Within r2SCAN+rVV10, isolated Al(ads) on biaxially strained Ag(111) (ε = −3%, compressive) is found to have a distance to the nearest Ag atom (at the easiest hop's saddle) of 2.53 Å, a height above the clean surface's outermost atom (at the easiest hop's saddle) of 1.99 Å, a Bader charge (at the easiest hop's saddle) of 0.74 e and a magnitude of its Hirshfeld spin moment (at the easiest hop's saddle) of 0.00 μB.